DFT results

r²SCAN gives the (11-20) surface of NbN (space group P-62m) a surface energy of 2.8 J/m2.
r²SCAN predicts that Cs4BiSb3 (011) (space group P21) has a surface energy of 0.1 J/m2.
r²SCAN gives TaMoRe2 (111) (space group Fm-3m) a surface energy of 3.5 J/m2.
r²SCAN gives Y2Zr2N3 (201) (space group C2/m) a surface energy of 1.7 J/m2.
r²SCAN gives the (102) surface of Ta3Os (space group P4/mmm) a surface energy of 2.9 J/m2.
r2SCAN+rVV10 gives Ga9As8N (10-2) (space group P1) a surface energy of 0.8 J/m2.
r2SCAN+rVV10 gives the (0001) surface of LiY6Al3Se14 (space group P3) a surface energy of 0.8 J/m2.
r²SCAN gives IrInAs (311) (space group F-43m) a surface energy of 0.6 J/m2.
r2SCAN+rVV10 predicts that trifluorosulfonium tetrafluoroborate (0001) (space group P63mc) has a surface energy of 0.1 J/m2.
r²SCAN gives FeCoNi2 (102) (space group P4/mmm) a surface energy of 2.2 J/m2.
r²SCAN predicts that V2Mn5Co2Al3 (310) (space group Immm) has a surface energy of 2.2 J/m2.
r²SCAN predicts that MgBe5N4 (11-20) (space group R3m) has a surface energy of 1.8 J/m2.
r²SCAN predicts that Er2SnS5 (010) (space group Imm2) has a surface energy of 0.1 J/m2.
r²SCAN gives GdMnNi2Cu2 (101) (space group Imm2) a surface energy of 1.6 J/m2.
r²SCAN predicts that YAlSi (11-20) (space group P-6m2) has a surface energy of 1.1 J/m2.
r²SCAN gives the (10-11) surface of MgZn4InAlO8 (space group R3m) a surface energy of 1.2 J/m2.
r2SCAN+rVV10 gives TiNbS4 (0001) (space group P63/mmc) a surface energy of 0.2 J/m2.
r²SCAN gives TaOsSb3 (102) (space group P-4c2) (remark: may be polar) a surface energy of 0.6 J/m2.
r2SCAN+rVV10 predicts that the (1-21) surface of TeSe5 (space group P1) has a surface energy of 0.3 J/m2.
r²SCAN gives hexagonal Pd2Ge (10-11) (space group P-62m) a surface energy of 1.4 J/m2.
r²SCAN gives MgZn2O3 (132) (space group Imm2) a surface energy of 1.3 J/m2.
r2SCAN+rVV10 gives KSbS2 (010) (space group C2/c) a surface energy of 0.3 J/m2.
r²SCAN gives Sr3YO4 (101) (space group I4/mmm) a surface energy of 0.4 J/m2.
r2SCAN+D4 gives Hf2TiTe2 (001) (space group I4/mmm) a surface energy of 0.2 J/m2.
r²SCAN gives the (11-22) surface of W5ReC6 (space group P-62m) a surface energy of 4.0 J/m2.
r2SCAN+rVV10 gives CuSiPS (11-23) (space group R3m) (remark: may be polar) a surface energy of 1.0 J/m2.
r²SCAN predicts that scandium carbodiimide (11-20) (space group R-3c) has a surface energy of 0.7 J/m2.
GGA-PBEsol predicts that Sr3LaO4 (310) (space group Pm-3m) has a surface energy of 0.8 J/m2.
r²SCAN gives HfSnO4 (110) (space group Pmmm) a surface energy of 1.5 J/m2.
r2SCAN+rVV10 gives the (001) surface of Nd2Bi (space group I4/mmm) a surface energy of 0.8 J/m2.
r²SCAN gives the (110) surface of Fe3Pt (space group Fm-3m) a surface energy of 2.1 J/m2.
r²SCAN gives the (100) surface of Zr3NiAl2N (space group Fd-3m) (no spin) a surface energy of 2.3 J/m2.